DFT results

Formula & Space group & Case & Functional & Remark & Result \\
\hline
(001)-oriented pyrite N$_2$Pd surface & - & slab thickness = 9.7 Å & MACE-MPA-0 (machine-learned potential) & doubtful: the cells may differ in a second way, such as a distortion that only some of them made, so their differences needn't come from the stated change & surface energy -0.64 J/m² \\
(110)-oriented Ta$_3$V surface & Fm$\bar{3}$m, #225 & slab thickness = 4.5 Å & MACE-MPA-0 (machine-learned potential) & - & surface energy 2.18 J/m² \\
F$_6$NbV & Fm$\bar{3}$m, #225 & Mo replacing Nb (Mo$_\text{Nb}$), 1 in every 4 substituted & GGA-PBEsol & not the ground state; doubtful: the cell isn't fully relaxed & substitution energy 2.01 eV \\
Sn2Mo2S7Te & Cm & Se substituting for S (site 4 of 5), 1 in 28 & HSE03 & - & density of states within about 0.4 eV of the Fermi level 0.280 states/eV per atom \\
(11$\bar{2}$0)-oriented CoF$_6$Rh surface & R$\bar{3}$, #148 & slab thickness = 9.9 Å & HISS & - & net magnetic moment 0.50 μB per atom \\
(110)-oriented CrH$_6$Rb$_3$ surface & Fm$\bar{3}$m, #225 & slab thickness = 12.3 Å & HLE17 & - & net magnetic moment 0.30 μB per atom \\
AgAuCl4 & - & sheet & GGA-PBEsol & - & electron affinity 5.72 eV \\
(0001)-oriented AsCuZn surface & P$\bar{3}$m1, #164 & slab thickness = 7.2 Å & r²SCAN & - & surface energy 0.44 J/m² \\